formula	symmetry	theory	formation energy [eV/atom]
monoclinic SnSeS2	P21/m	r²SCAN+rVV10	-0.17
monoclinic HfZr32Te31	Cm	r2SCAN meta-GGA	-0.94
tau-boride Ni21Sn2B6	-	r2SCAN meta-GGA	-0.26
triclinic Ag11CuAl12Se12S12	P1	r²SCANh	-0.87